Task: estimate the HSE06 ΔSCF on r2SCAN+rVV10 geometries result for a surface Ga atom (bonded to 4 O, and to N of the adsorbate; 0.9 Å below the adsorbate-free surface's top heavy atom; one of 2 alike) beside intact adsorbed Sn(NMe2)4 on InGaZnO₄ (amorphous, 6.9 surface OH per nm²) (adsorption density 0.86 nm⁻²) (remark: its lab check passed, but had no case like this; one small patch, and a learned potential made the glass; the surface is metastable, as it has a lower form; at best metastable, as a reacted form is lower).
Answer: Ga 2p3/2 BE shift from the substrate signal 0.34 eV

Q: What does r2SCAN ΔSCF on r2SCAN+rVV10 geometries give for a Ga atom (bonded to 3 C) of gaseous tris(tert-butyl)gallium (Ga(tBu)3) (isolated-molecule calculation) (remark: its lab check passed, but lacked some of these elements)?
A: The shift in gallium 2p3/2 core-electron binding energy (ΔCEBE) from Ga bonded to 3 C in the free Ga(CH₃)₃ molecule is -0.68 eV, the initial-state part of the Ga 2p3/2 shift (relative to Ga bonded to 3 C in gaseous GaMe3) is -0.02 eV and the final-state (screening) part of the Ga 2p3/2 shift (relative to Ga bonded to 3 C in gaseous GaMe3) is -0.66 eV.

Task: estimate the HSE06 ΔSCF on r2SCAN+rVV10 geometries result for a surface Ga atom (bonded to 3 N, and to N of the adsorbate; 0.1 Å below the adsorbate-free surface's top heavy atom) beside intact adsorbed aniline on clean GaN(10-10) slab (adsorption density 1.01 nm⁻²) (remark: its lab check passed, but had no case like this).
Answer: Ga 2p3/2 BE shift from the substrate signal 0.36 eV

Task: estimate the HSE06 ΔSCF on r2SCAN+rVV10 geometries result for a surface Ga atom (bonded to O and 3 As; 1.4 Å below the surface's top heavy atom; one of 6 alike) of GaAs(110), with one OH on each top Ga and one H on each top As (remark: its lab check passed, but had no case like this; the surface is metastable, as it has a lower form).
Answer: Ga 2p3/2 BE shift from the substrate signal 0.04 eV

Task: estimate the r2SCAN ΔSCF on r2SCAN+rVV10 geometries result for a Ga atom (bonded to 3 F, and to O of the surface) of intact adsorbed GaF3 on hydroxylated α-Al₂O₃(0001) surface with 15.3 bridging OH groups per nm² (adsorption density 0.73 nm⁻²) (remark: not checked against measurements).
Answer: ΔEB(Ga 2p3/2) relative to Ga bound to 3 F in GaF₃(g) -4.00 eV, Ga 2p3/2 BE shift, initial-state part (reference: Ga bonded to 3 F in gas-phase GaF₃) -2.54 eV and screening term in ΔEB(Ga 2p3/2) relative to Ga bound to 3 F in GaF₃(g) -1.46 eV

Q: What does r2SCAN ΔSCF on r2SCAN+rVV10 geometries give for a Ga atom (bonded to 3 N of the surface) of reacted GaMe3 (split into Ga (on N) and 3 × CH3 (on Si)) on clean β-Si₃N₄(0001) slab (adsorption density 0.67 nm⁻²) (remark: not checked against measurements; the surface is metastable, as it has a lower form; other products may be lower)?
A: The shift in gallium 2p3/2 core-electron binding energy (ΔCEBE) from Ga bonded to 3 C in the free Ga(CH₃)₃ molecule is 0.78 eV, the initial-state part of the Ga 2p3/2 shift (relative to Ga bonded to 3 C in gaseous GaMe3) is 2.32 eV and the final-state (screening) part of the Ga 2p3/2 shift (relative to Ga bonded to 3 C in gaseous GaMe3) is -1.54 eV.

Q: What does PBEsol ΔSCF on r2SCAN+rVV10 geometries give for a surface Ga atom (bonded to 6 O; 3.2 Å below the surface's top heavy atom; one of 4 alike) of hydroxylated β-Ga2O3(010), with 5.8 terminal OH and 5.8 bridging OH per nm² (remark: its lab check passed, but had no case like this)?
A: The Ga 2p3/2 BE shift from the substrate signal is 0.01 eV.

Q: What does RPBE ΔSCF on r2SCAN+rVV10 geometries give for a Ga atom (in C2H6Ga; bonded to 2 C, and to 2 Si and 2 Ti of the surface) of reacted GaMe3 (split into C2H6Ga (on Si and Ti) and CH3 (on Si and Ti)) on clean C54 TiSi₂(001) surface (adsorption density 0.64 nm⁻²) (remark: not checked against measurements; the thin slab distorts; the surface is metastable, as it has a lower form; other products may be lower)?
A: The core-level Ga 2p3/2 binding-energy shift (relative to Ga bonded to 3 C in gaseous GaMe3, after adding the adsorbate-free surface's work function) is -2.70 eV.

Q: What does r2SCAN ΔSCF on r2SCAN+rVV10 geometries give for a Ga atom (bonded to 3 C, and to O of the surface) of intact adsorbed GaEt3 on Si(100)-(2×1) slab with one OH at the same end of every dimer in a row and one H at the opposite end (adsorption density 0.85 nm⁻²) (remark: not checked against measurements)?
A: The core-level Ga 2p3/2 binding-energy shift (relative to Ga bonded to 3 C in gaseous GaEt3) is -2.11 eV, the initial-state part of the Ga 2p3/2 shift (relative to Ga bonded to 3 C in gaseous GaEt3) is -0.83 eV and the final-state (screening) part of the Ga 2p3/2 shift (relative to Ga bonded to 3 C in gaseous GaEt3) is -1.28 eV.

Task: estimate the PBEsol ΔSCF on r2SCAN+rVV10 geometries result for a Ga atom (bonded to 3 C, and to O of the surface) of intact adsorbed GaMe3 on HfO₂ (amorphous, 6.7 surface OH per nm²) (adsorption density 0.84 nm⁻²) (remark: not checked against measurements; one small patch, and a learned potential made the glass).
Answer: shift in gallium 2p3/2 core-electron binding energy (ΔCEBE) from Ga bonded to 3 C in the free Ga(CH₃)₃ molecule -2.72 eV

Task: estimate the HSE06 ΔSCF on r2SCAN+rVV10 geometries result for a Ga atom (bonded to 3 Br) of gaseous gallium tribromide (GaBr3) (isolated molecule) (remark: its lab check passed, but lacked some of these elements).
Answer: shift in gallium 2p3/2 core-electron binding energy (ΔCEBE) from Ga bonded to 3 C in the free Ga(CH₃)₃ molecule 2.69 eV